{"compound": "lanthanum osmium copper carbide LaOs2Cu2C", "space_group": "P4/mmm, #123", "method": "HSE06", "volume per atom [A^3/atom]": 15.4}
{"compound": "ordered Hf0.5Zr0.5Ir2", "space_group": "F-43m, #216", "method": "r2SCAN+D3(BJ)", "volume per atom [A^3/atom]": 16.5}